Simulation summary

According to HSE, ZrS3 [P2_1/m, No. 11] has a calculated minimum direct energy gap of 2.045 eV. Experiment gives it a smallest direct gap of 2.57 eV (ZrSe3 type, single crystal, E perpendicular to b, optical absorption).

At the GGA-PBE level, CuLaOS [P4/nmm, No. 129] ((110)-plane biaxial strain: +1.5%) shows a relative change in the (110) interplanar spacing of -1.155 %.

At the PET-OMat-S+D3(BJ) (machine-learned potential) level, MoW3Se4Te4 [Pmm2, No. 25] (ε_[001] = -3%, uniaxial) shows an average volume per atom of 22.1 Å3/atom.

At the vdW-DF-cx level, 1T-TiSe2 (remark: without LO-TO splitting) shows a maximum zone-center phonon frequency (no LO-TO splitting) of 295 cm-1.

According to PBE+D3(BJ), zinc-blende ZnSe has a unit-cell parameter a of 5.650 Å, a crystal density of 5.315 g/cm³, a mean nearest-neighbor separation of 2.447 Å and a minimum distance from Zn to any other atom of 2.447 Å. When it is measured, a = 5.667 Å (zinc blende, 300 K) and the density is 5.266 g/cm³.

At the r²SCAN level, SnLiS3 [P4mm, No. 99] shows a near-Fermi-level density of states (DOS, window half-width ≈ 0.2 eV) of 0.356 states/eV per atom.

At the GGA-PBEsol level, VTa2NbO8 [Cmm2] (+1% biaxial strain in the (001) plane) shows a maximum distance from O to its first-shell neighbors of 2.106 Å and a relative change in the (001) interplanar spacing of -1.018 %.

According to PET-OMat-S (machine-learned potential), CsB2C6 [Amm2] (+1.6% uniaxial strain along [010]) has a strain energy Es of 4.422 meV/atom and an applied uniaxial stress (σ > 0 for tension) of 5.641 GPa.

At the rSCAN level, PbSiCSn [P3m1, No. 156] (remark: doubtful: it includes the strain energy of another functional's geometry) shows an enthalpy of formation of 0.56 eV per atom.

According to GGA-PBE, NaHSeO4 [P21/c] (on the lattice of NaHSO4) has a calculated band-gap energy of 3.58 eV.

According to GGA-PBEsol, Fe4ZrLaSi4 [C2/m, No. 12] has a near-Fermi-level density of states (DOS, window half-width ≈ 0.2 eV) of 0.798 states/eV per atom.

According to GGA-PBEsol, L12 FePt3 (remark: not the ground state; doubtful) has a bulk modulus K of 256 GPa.

According to PET-OMAD-S (machine-learned potential), WHfO5 [Pm, No. 6] (remark: without LO-TO splitting) has a maximum zone-center phonon frequency (no LO-TO splitting) of 889 cm-1.

According to GGA-PBEsol, PbTiSr2O6 [P4/mmm, No. 123] (under 1.5 GPa) has a calculated band-gap energy of 0.51 eV.

At the GGA-PBEsol level, MnFeCo6 [Fm-3m] shows a near-Fermi-level density of states (DOS, window half-width ≈ 0.2 eV) of 1.512 states/eV per atom, a spin polarisation in the vicinity of the Fermi level of -22.64 % and a largest on-site spin moment of 2.574 μ_B.

At the BLYP level, wolframite-type TaScO4 ((001) plane strained biaxially by -4.5%, remaining dimensions unchanged) shows a strain energy Es of 64.82 meV/atom and a mean biaxial stress (tension positive) of -20.61 GPa.